We ran r²SCAN on the (100) surface of PtCu2Al (I-4m2) (7.5 Å film) and found that its calculated energy band gap is 0.0 eV.